Computed values

With r2SCAN+rVV10, we obtain for a full inhibitor layer of 1-hexyne (bound by BuCCH + H* → C6H11*) on a-Al2O3 slab with 7.2 surface OH per nm² (grafting density 3.6 molecules/nm², 1.11 nm² simulation cell) (remark: one patch of a glass that a learned potential made; sensitive to the site; the slab has a lower form; this layer may not form) an average carbon–oxygen distance for the bonds that attach the adsorbate to the surface of 1.36 Å, a mean Bader charge of the largest adsorbed fragment of a molecule of 0.59 e and a change in the cell's dipole moment from the uninhibited surface (positive if its positive end points outward) of -0.07 e Å.